formula; system; method; remark; energy cost of forcing the molecule through the layer, with respect to the gas [eV]
SiH4 adsorbed on Br-precovered (7.9 nm⁻²) Si-terminated TaSi2(10-12); 1.53 nm² surface supercell; rev-vdW-DF2; "the layer has a lower arrangement that the search missed; may include a further rebuilding of the surface; a rough estimate, and no saddle; the path's top lies elsewhere"; 1.31